Calculated properties

formula	case	functional	remark	result
bare Cu(111) surface	C atom (bonded to N and 3 C; one of 2 alike) of intact adsorbed SiH2(NHtBu)2, surface coverage 0.67 nm⁻²	RPBE ΔSCF on r²SCAN+rVV10 geometries	not checked against measurements; a charge-transfer final state, so the main line may lie higher	core-level C 1s binding-energy shift (relative to C bonded to N and 3 C in gaseous SiH2(NHtBu)2, after adding the adsorbate-free surface's work function) -0.35 eV
hydroxylated α-Al₂O₃(0001) surface with 15.3 bridging OH groups per nm²	C atom (in C4FeO4; bonded to O and Fe; C-O 1.15 Å, C-Fe 1.75 Å; one of 2 alike) of the adsorbed product of the step Fe(CO)5 → Fe(CO)4* + CO, surface coverage 0.73 nm⁻²	PBEsol ΔSCF on r²SCAN+rVV10 geometries	not checked against measurements; the product may have lower forms; less sure, as electrons probably drifted into a level that the hole pulls down	core-level C 1s binding-energy shift (relative to C bonded to O and Fe in gaseous Fe(CO)5, a mean over 5 such atoms) -2.61 eV
hydroxylated α-cristobalite SiO₂(101) (single silanols, 4.9 OH/nm²)	C atom (in C12H14O3Y; bonded to 3 C and Y; C-C 1.41 to 1.50 Å, C-Y 2.69 Å) of the adsorbed product of the step O-Y(MeCp)2* + O3 → O-Y(MeCp)(MeCpO3)* (earlier: Y(MeCp)3 binds at O-H and loses MeCp as MeCpH), surface coverage 0.61 nm⁻²	r²SCAN ΔSCF on r²SCAN+rVV10 geometries	not checked against measurements; the product may have lower forms	core-level C 1s binding-energy shift (relative to C bonded to 3 C and Y in gaseous Y(MeCp)3) -0.19 eV; initial-state part of the C 1s shift (relative to C bonded to 3 C and Y in gaseous Y(MeCp)3) 0.25 eV; final-state (screening) part of the C 1s shift (relative to C bonded to 3 C and Y in gaseous Y(MeCp)3) -0.44 eV
bare m-ZrO₂(001) surface	C atom (in C2H5S; bonded to 3 H and C) of reacted EtSH (split into C2H5S (on Zr) and H (on O)), surface coverage 0.93 nm⁻²	HSE06 ΔSCF on r²SCAN+rVV10 geometries	not checked against measurements; the surface is metastable, as it has a lower form; other products may be lower	C 1s core-level shift vs. C bonded to 3 H and C in gaseous EtSH -0.95 eV
am-HfO₂ with a surface F concentration of 6.7 at./nm²	C atom (bonded to H and 2 O) of intact adsorbed HCOOH, surface coverage 0.84 nm⁻²	PBEsol ΔSCF on r²SCAN+rVV10 geometries	not checked against measurements; one small patch, and a learned potential made the glass; the surface is metastable, as it has a lower form; at best metastable, as a reacted form is lower; a bond of the surface opens; less sure, as electrons probably drifted into a level that the hole pulls down	C 1s XPS chemical shift with respect to C bound to H and 2 O in gas-phase HCOOH -0.95 eV
hydroxylated wurtzite ZnO(0001) (5.6 bridging OH/nm²)	C atom (in C2H6InO; bonded to 3 H and C) of the adsorbed product of the step O-InEt2* + H2O → O-InEt(OH)* + C2H6 (earlier: InEt3 binds at O-H and loses Et as C2H6), surface coverage 0.92 nm⁻²	r²SCAN ΔSCF on r²SCAN+rVV10 geometries	not checked against measurements; the slab has an unscreened polarization field; the product may have lower forms	core-level C 1s binding-energy shift (relative to C bonded to 3 H and C in gaseous InEt3) -1.51 eV; initial-state part of the C 1s shift (relative to C bonded to 3 H and C in gaseous InEt3) -0.64 eV; final-state (screening) part of the C 1s shift (relative to C bonded to 3 H and C in gaseous InEt3) -0.87 eV
Ru(0001)-(2×2) with 0.25 ML of O in hcp sites	C atom (in a molecule with no bond to the surface; bonded to 3 H and Si; C-Si 1.87 Å) of intact adsorbed SiMe3(OEt), surface coverage 0.99 nm⁻²	r²SCAN ΔSCF on r²SCAN+rVV10 geometries	not checked against measurements	core-level C 1s binding-energy shift (relative to C bonded to 3 H and Si in gaseous SiMe3(OEt), 1.86 Å from its heavy neighbour, after adding the adsorbate-free surface's work function) -0.77 eV; initial-state part of the C 1s shift (relative to C bonded to 3 H and Si in gaseous SiMe3(OEt), 1.86 Å from its heavy neighbour, after adding the adsorbate-free surface's work function) 1.71 eV; final-state (screening) part of the C 1s shift (relative to C bonded to 3 H and Si in gaseous SiMe3(OEt), 1.86 Å from its heavy neighbour, after adding the adsorbate-free surface's work function) -2.48 eV
AlN(0001) with 75% F coverage relative to the top-layer Al sites	C atom (bonded to 3 H and C; C-C 1.47 Å) of intact adsorbed acetylacetone (enol), surface coverage 1.00 nm⁻²	PBEsol ΔSCF on r²SCAN+rVV10 geometries	not checked against measurements; the slab has an unscreened polarization field; a bond of the surface opens	C 1s binding energy shift relative to C bonded to 3 H and C in gas-phase Hacac (1.50 Å from its heavy neighbor) -0.30 eV